Simulation summary

The (110) face of orthorhombic BeCd₂O₃ [#36] (5.0 Å thick layer) was studied in HSE06, where its mean nearest-neighbour distance equals 1.768 Å, its height difference between the highest and lowest nuclei in the film equals 4.343 Å and its shortest interatomic distance equals 1.597 Å.
Within HSE06, the (11-20) face of rhombohedral HgGa₄As₄S [#160] (8.0 Å thick layer) is found to have a mean nearest-neighbour distance of 2.410 Å, a height difference between the highest and lowest nuclei in the film of 6.589 Å and a shortest interatomic distance of 2.228 Å.
The (010) surface of RuNi5Al6 [Cmmm] (12.3 Å film) was studied in r²SCAN, where its mean nearest-neighbour distance equals 2.458 Å, its height difference between the highest and lowest nuclei in the film equals 10.41 Å and its shortest interatomic distance equals 2.407 Å.
A 2D form of rhombohedral CaGe₂As₂ [#166] (2-layer-thick film) was studied in r2SCAN+rVV10, where its mean nearest-neighbour distance equals 2.657 Å, its z_max − z_min of the atomic positions equals 14.75 Å and its mean spacing of neighbouring layers equals 8.338 Å.
A (100) thin film of Sc₂AlN₃ (approximately 11 Å thick, {211} in cubic notation, with yttrium replacing the outermost scandium) was studied in GGA-PBEsol, where its mean nearest-neighbour distance equals 2.043 Å, its z_max − z_min of the atomic positions equals 9.677 Å and its distance from a substituted site to the nearest host atom in the film equals 2.080 Å.
A (100) thin film of WCo₂Ni (t_film ≈ 9 Å, surface ∥ parent {110}_tet, Ir replacing the outermost Co) was studied in GGA-PBEsol, where its mean nearest-neighbour distance equals 2.491 Å, its z_max − z_min of the atomic positions equals 7.392 Å and its distance from a substituted site to the nearest host atom in the film equals 2.485 Å.
Within r²SCAN, the (100) face of tetragonal CaMgGa₃ [#119] (6.3 Å thick layer) is found to have a mean nearest-neighbour distance of 2.695 Å and a shortest interatomic distance of 2.491 Å.
The (100) face of orthorhombic ordered CdSe₀.₅Te₀.₅ [#31] (8.9 Å thick layer) was studied in r²SCAN, where its mean nearest-neighbour distance equals 2.661 Å, its height difference between the highest and lowest nuclei in the film equals 7.446 Å and its shortest interatomic distance equals 2.600 Å.
Within r²SCAN, the (100) face of tetragonal Ag₂CuSbTe₄ [#121] (6.2 Å thick layer) is found to have a mean nearest-neighbour distance of 2.727 Å, a height difference between the highest and lowest nuclei in the film of 6.426 Å and a shortest interatomic distance of 2.648 Å.
Within r²SCAN, the (10-10) face of hexagonal Hf₆CuTe₂ [#189] (13.0 Å thick layer) is found to have a mean nearest-neighbour distance of 2.783 Å, a height difference between the highest and lowest nuclei in the film of 11.21 Å and a shortest interatomic distance of 2.591 Å.
Within r²SCAN, the (100) face of monoclinic La₄CoCl₅ [#12] (16.0 Å thick layer) is found to have a mean nearest-neighbour distance of 2.750 Å, a height difference between the highest and lowest nuclei in the film of 14.33 Å and a shortest interatomic distance of 2.357 Å.
Within r²SCAN, the (100) face of orthorhombic Na₂PtS₂ [#36] (5.3 Å thick layer) is found to have a mean nearest-neighbour distance of 2.485 Å, a height difference between the highest and lowest nuclei in the film of 4.034 Å and a shortest interatomic distance of 2.237 Å.
Within r²SCAN, the (010) surface of La2Cu2O5 [Pbam] (10.4 Å film) is found to have a mean nearest-neighbour distance of 2.018 Å, a height difference between the highest and lowest nuclei in the film of 9.462 Å and a shortest interatomic distance of 1.898 Å.
The (110) face of tetragonal Ti₂WCu [#123] (4.5 Å thick layer) was studied in r²SCAN, where its mean nearest-neighbour distance equals 2.529 Å, its height difference between the highest and lowest nuclei in the film equals 2.227 Å and its shortest interatomic distance equals 2.520 Å.
Within HSE06, the (100) face of monoclinic K₂CdSnS₄ [#5] (14.2 Å thick layer) is found to have a mean nearest-neighbour distance of 2.606 Å, a height difference between the highest and lowest nuclei in the film of 13.12 Å and a shortest interatomic distance of 2.313 Å.
The (11-20) face of trigonal V₂PdAgS₄ [#164] (6.2 Å thick layer) was studied in r²SCAN, where its mean nearest-neighbour distance equals 2.277 Å, its height difference between the highest and lowest nuclei in the film equals 5.050 Å and its shortest interatomic distance equals 2.206 Å.
Within GGA-PBEsol, a (10-11) thin film of Pt₂B (t ≈ 10 Å, outermost Pt atoms replaced with Pd) is found to have a mean nearest-neighbour distance of 2.104 Å, a z_max − z_min of the atomic positions of 8.682 Å and a distance from a substituted site to the nearest host atom in the film of 2.079 Å.
The (100) surface of YCu2Zn [Pnma] (6.8 Å film) was studied in r²SCAN, where its mean nearest-neighbour distance equals 2.525 Å, its height difference between the highest and lowest nuclei in the film equals 5.766 Å and its shortest interatomic distance equals 2.443 Å.
Within HSE06, the (11-20) face of rhombohedral ordered Ga₀.₅Al₀.₅P [#166] (5.8 Å thick layer) is found to have a mean nearest-neighbour distance of 2.271 Å, a height difference between the highest and lowest nuclei in the film of 4.247 Å and a shortest interatomic distance of 2.171 Å.
Within r²SCAN, the (010) face of orthorhombic La₃In₂ [#71] (11.1 Å thick layer) is found to have a mean nearest-neighbour distance of 3.111 Å, a height difference between the highest and lowest nuclei in the film of 10.21 Å and a shortest interatomic distance of 2.916 Å.
The (11-20) face of trigonal In₂GeSTe₂ [#156] (4.1 Å thick layer) was studied in GGA-PBEsol, where its mean nearest-neighbour distance equals 2.682 Å, its height difference between the highest and lowest nuclei in the film equals 2.975 Å and its shortest interatomic distance equals 2.455 Å.
Within r²SCAN, the (11-20) face of hexagonal FeCoPt [#187] (4.1 Å thick layer) is found to have a mean nearest-neighbour distance of 2.457 Å, a height difference between the highest and lowest nuclei in the film of 2.142 Å and a shortest interatomic distance of 2.379 Å.
The (100) surface of ThCl4 [I41/a] (12.9 Å film) was studied in HSE06, where its mean nearest-neighbour distance equals 2.724 Å, its height difference between the highest and lowest nuclei in the film equals 13.83 Å and its shortest interatomic distance equals 2.540 Å.
Within r2SCAN+D3(BJ), a 2D form of monoclinic WMo₂Se₆ [#8] (1 layer thick) is found to have a mean nearest-neighbour distance of 2.527 Å, a z_max − z_min of the atomic positions of 3.325 Å, an a-axis lattice constant of 3.304 Å and a cell length b of 17.17 Å.
The (001) face of tetragonal V₂MoO₆ [#136] (12.3 Å thick layer) was studied in r²SCAN, where its mean nearest-neighbour distance equals 1.888 Å, its height difference between the highest and lowest nuclei in the film equals 11.42 Å and its shortest interatomic distance equals 1.802 Å.
Within r²SCAN, the (110) face of tetragonal Sc₃BC₃ [#123] (7.0 Å thick layer) is found to have a mean nearest-neighbour distance of 1.869 Å, a height difference between the highest and lowest nuclei in the film of 4.867 Å and a shortest interatomic distance of 1.450 Å.
The (10-10) face of rhombohedral InSnBr₃ [#148] (4.5 Å thick layer) was studied in GGA-PBEsol, where its mean nearest-neighbour distance equals 2.784 Å, its height difference between the highest and lowest nuclei in the film equals 3.016 Å and its shortest interatomic distance equals 2.645 Å.
The (10-10) surface of GdPdAl [P-62m] (12.4 Å film) was studied in GGA-PBEsol, where its mean nearest-neighbour distance equals 2.717 Å, its height difference between the highest and lowest nuclei in the film equals 10.94 Å and its shortest interatomic distance equals 2.605 Å.
A (11-20) thin film of NaAcTe₂ (approximately 9 Å thick, {110} in cubic notation, with bismuth replacing the outermost actinium) was studied in GGA-PBEsol, where its mean nearest-neighbour distance equals 3.047 Å, its z_max − z_min of the atomic positions equals 7.244 Å and its distance from a substituted site to the nearest host atom in the film equals 2.953 Å.
Within r²SCAN, the (11-20) face of rhombohedral LaYGeSe [#160] (8.4 Å thick layer) is found to have a mean nearest-neighbour distance of 2.848 Å, a height difference between the highest and lowest nuclei in the film of 6.499 Å and a shortest interatomic distance of 2.762 Å.
The (110) face of tetragonal La₄YCu₅ [#123] (5.0 Å thick layer) was studied in r²SCAN, where its mean nearest-neighbour distance equals 2.791 Å, its height difference between the highest and lowest nuclei in the film equals 2.889 Å and its shortest interatomic distance equals 2.695 Å.
The (10-10) face of MAX-phase Ti₂GaN (5.2 Å thick layer) was studied in r²SCAN, where its mean nearest-neighbour distance equals 2.192 Å, its height difference between the highest and lowest nuclei in the film equals 5.761 Å and its shortest interatomic distance equals 2.011 Å.